When InZr3N5 (Cmc21) is calculated with r²SCAN, the formation energy is -1.33 eV/atom.
We ran r²SCAN on La3YO6 (R-3) and found that its atomic volume is 17.5 Å³ per atom.
When Sr2NiGa5Si (Cmcm) is calculated with r²SCAN, the formation energy is -0.50 eV/atom.
When the (01-14) surface of Fe2Pd3CuAl6 (P-3m1) is calculated with GGA-PBEsol, the WF is 4.81 eV.